First-principles data

ordered Mg<sub>0.25</sub>Cd<sub>0.75</sub>S (P-43m), temperature: 300 by Boltzmann equation in r²SCAN → r2SCAN direction-averaged lattice thermal conductivity κ<sub>L</sub> at room temperature 8.94 W m-1 K-1, lowest directional κ<sub>L</sub> at room temperature (r2SCAN, phonon BTE) 8.94 W m-1 K-1, κ<sub>ph</sub> anisotropy ratio (max/min, 300 K, r2SCAN-BTE) 1.00, mean relative spectral width of the phonon modes at room temperature from Boltzmann transport theory at the r²SCAN level 1.45 %, r2SCAN BTE coherent share of κ<sub>lat</sub> at room temperature 1.52 %
defect chalcopyrite ZnGa2Te4 (I-4), temperature: 300 by Boltzmann equation in r²SCAN → r2SCAN direction-averaged lattice thermal conductivity κ<sub>L</sub> at room temperature 5.63 W m-1 K-1, lowest directional κ<sub>L</sub> at room temperature (r2SCAN, phonon BTE) 5.34 W m-1 K-1, κ<sub>ph</sub> anisotropy ratio (max/min, 300 K, r2SCAN-BTE) 1.17, mean relative spectral width of the phonon modes at room temperature from Boltzmann transport theory at the r²SCAN level 0.80 %, r2SCAN BTE coherent share of κ<sub>lat</sub> at room temperature 1.00 %
ordered Mg<sub>0.8</sub>Zn<sub>0.2</sub>Se (Cmc2<sub>1</sub>), temperature: 300 by Boltzmann equation in r²SCAN → r2SCAN direction-averaged lattice thermal conductivity κ<sub>L</sub> at room temperature 12.1 W m-1 K-1, lowest directional κ<sub>L</sub> at room temperature (r2SCAN, phonon BTE) 10.33 W m-1 K-1, κ<sub>ph</sub> anisotropy ratio (max/min, 300 K, r2SCAN-BTE) 1.36, mean relative spectral width of the phonon modes at room temperature from Boltzmann transport theory at the r²SCAN level 0.82 %, r2SCAN BTE coherent share of κ<sub>lat</sub> at room temperature 1.83 %
Sr5Ag2O8 (Immm), temperature: 300 by Boltzmann equation in r²SCAN → r2SCAN direction-averaged lattice thermal conductivity κ<sub>L</sub> at room temperature 3.31 W m-1 K-1, lowest directional κ<sub>L</sub> at room temperature (r2SCAN, phonon BTE) 1.82 W m-1 K-1, κ<sub>ph</sub> anisotropy ratio (max/min, 300 K, r2SCAN-BTE) 2.93, mean relative spectral width of the phonon modes at room temperature from Boltzmann transport theory at the r²SCAN level 3.57 %, r2SCAN BTE coherent share of κ<sub>lat</sub> at room temperature 10.97 %
ZnBeGe<sub>2</sub>N<sub>4</sub> (Pc), temperature: 300 by Boltzmann equation in r²SCAN → r2SCAN direction-averaged lattice thermal conductivity κ<sub>L</sub> at room temperature 43.05 W m-1 K-1, lowest directional κ<sub>L</sub> at room temperature (r2SCAN, phonon BTE) 40.41 W m-1 K-1, κ<sub>ph</sub> anisotropy ratio (max/min, 300 K, r2SCAN-BTE) 1.12, r2SCAN average phonon linewidth-to-frequency ratio at room temperature 0.4 %, r2SCAN BTE coherent share of κ<sub>lat</sub> at room temperature 0.35 %
Mg<sub>2</sub>HgS<sub>3</sub> (Cmc2<sub>1</sub>), temperature: 300 by Boltzmann equation in r²SCAN → r2SCAN direction-averaged lattice thermal conductivity κ<sub>L</sub> at room temperature 2.3 W m-1 K-1, lowest directional κ<sub>L</sub> at room temperature (r2SCAN, phonon BTE) 1.82 W m-1 K-1, κ<sub>ph</sub> anisotropy ratio (max/min, 300 K, r2SCAN-BTE) 1.70, mean relative spectral width of the phonon modes at room temperature from Boltzmann transport theory at the r²SCAN level 2.40 %, r2SCAN BTE coherent share of κ<sub>lat</sub> at room temperature 8.00 %
MgCdSe2 (P-4m2), temperature: 300 by Boltzmann equation in r²SCAN → r2SCAN direction-averaged lattice thermal conductivity κ<sub>L</sub> at room temperature 7.59 W m-1 K-1, lowest directional κ<sub>L</sub> at room temperature (r2SCAN, phonon BTE) 6.66 W m-1 K-1, κ<sub>ph</sub> anisotropy ratio (max/min, 300 K, r2SCAN-BTE) 1.21, mean relative spectral width of the phonon modes at room temperature from Boltzmann transport theory at the r²SCAN level 1.11 %, r2SCAN BTE coherent share of κ<sub>lat</sub> at room temperature 0.78 %
Y<sub>2</sub>MoO<sub>6</sub> (P2/c), temperature: 300 by Boltzmann equation in r²SCAN → r2SCAN direction-averaged lattice thermal conductivity κ<sub>L</sub> at room temperature 3.87 W m-1 K-1, lowest directional κ<sub>L</sub> at room temperature (r2SCAN, phonon BTE) 3.22 W m-1 K-1, κ<sub>ph</sub> anisotropy ratio (max/min, 300 K, r2SCAN-BTE) 1.48, mean relative spectral width of the phonon modes at room temperature from Boltzmann transport theory at the r²SCAN level 2.37 %, r2SCAN BTE coherent share of κ<sub>lat</sub> at room temperature 16.60 %
CaSnGeO5 (P-1), temperature: 300 by Boltzmann equation in r²SCAN → r2SCAN direction-averaged lattice thermal conductivity κ<sub>L</sub> at room temperature 3.15 W m-1 K-1, lowest directional κ<sub>L</sub> at room temperature (r2SCAN, phonon BTE) 2.47 W m-1 K-1, κ<sub>ph</sub> anisotropy ratio (max/min, 300 K, r2SCAN-BTE) 1.49, mean relative spectral width of the phonon modes at room temperature from Boltzmann transport theory at the r²SCAN level 3.42 %, r2SCAN BTE coherent share of κ<sub>lat</sub> at room temperature 16.05 %
V<sub>3</sub>MoO<sub>6</sub> (R32), temperature: 300 by Boltzmann equation in r²SCAN (remark: without scattering by electrons or spins) → r2SCAN direction-averaged lattice thermal conductivity κ<sub>L</sub> at room temperature 11.46 W m-1 K-1, lowest directional κ<sub>L</sub> at room temperature (r2SCAN, phonon BTE) 9.06 W m-1 K-1, κ<sub>ph</sub> anisotropy ratio (max/min, 300 K, r2SCAN-BTE) 1.80
Bi<sub>3</sub>InTa<sub>4</sub>O<sub>16</sub> (P2), temperature: 300 by Boltzmann equation in r²SCAN → r2SCAN direction-averaged lattice thermal conductivity κ<sub>L</sub> at room temperature 1.99 W m-1 K-1, lowest directional κ<sub>L</sub> at room temperature (r2SCAN, phonon BTE) 1.67 W m-1 K-1, κ<sub>ph</sub> anisotropy ratio (max/min, 300 K, r2SCAN-BTE) 1.52, mean relative spectral width of the phonon modes at room temperature from Boltzmann transport theory at the r²SCAN level 3.23 %, r2SCAN BTE coherent share of κ<sub>lat</sub> at room temperature 28.49 %
LiGe<sub>3</sub>SbTe<sub>5</sub> (Cm), temperature: 300 by Boltzmann equation in r²SCAN → r2SCAN direction-averaged lattice thermal conductivity κ<sub>L</sub> at room temperature 0.739 W m-1 K-1, lowest directional κ<sub>L</sub> at room temperature (r2SCAN, phonon BTE) 0.42 W m-1 K-1, κ<sub>ph</sub> anisotropy ratio (max/min, 300 K, r2SCAN-BTE) 2.38, mean relative spectral width of the phonon modes at room temperature from Boltzmann transport theory at the r²SCAN level 7.32 %, r2SCAN BTE coherent share of κ<sub>lat</sub> at room temperature 29.46 %
cadmium telluride, temperature: 300 by Boltzmann equation in r²SCAN → r2SCAN direction-averaged lattice thermal conductivity κ<sub>L</sub> at room temperature 6.04 W m-1 K-1, lowest directional κ<sub>L</sub> at room temperature (r2SCAN, phonon BTE) 6.04 W m-1 K-1, κ<sub>ph</sub> anisotropy ratio (max/min, 300 K, r2SCAN-BTE) 1.00, r2SCAN average phonon linewidth-to-frequency ratio at room temperature 2.7 %, r2SCAN BTE coherent share of κ<sub>lat</sub> at room temperature 1.84 %; vs experimental value: thermal conductivity 6.2 W/(m K)
RaMn2P2 (I4/mmm) by Boltzmann equation in r²SCAN (remark: without scattering by spins) → r2SCAN direction-averaged lattice thermal conductivity κ<sub>L</sub> at room temperature 5.35 W m-1 K-1
NaYSe2 (R-3m), temperature: 300 by Boltzmann equation in r²SCAN → r2SCAN direction-averaged lattice thermal conductivity κ<sub>L</sub> at room temperature 4.45 W m-1 K-1, lowest directional κ<sub>L</sub> at room temperature (r2SCAN, phonon BTE) 1.74 W m-1 K-1, κ<sub>ph</sub> anisotropy ratio (max/min, 300 K, r2SCAN-BTE) 3.34, mean relative spectral width of the phonon modes at room temperature from Boltzmann transport theory at the r²SCAN level 1.70 %, r2SCAN BTE coherent share of κ<sub>lat</sub> at room temperature 3.00 %
Cu<sub>2</sub>BeSnS<sub>4</sub> (I-4), temperature: 300 by Boltzmann equation in r²SCAN → r2SCAN direction-averaged lattice thermal conductivity κ<sub>L</sub> at room temperature 6.9 W m-1 K-1, lowest directional κ<sub>L</sub> at room temperature (r2SCAN, phonon BTE) 6.91 W m-1 K-1, κ<sub>ph</sub> anisotropy ratio (max/min, 300 K, r2SCAN-BTE) 1.01, mean relative spectral width of the phonon modes at room temperature from Boltzmann transport theory at the r²SCAN level 2.34 %, r2SCAN BTE coherent share of κ<sub>lat</sub> at room temperature 1.80 %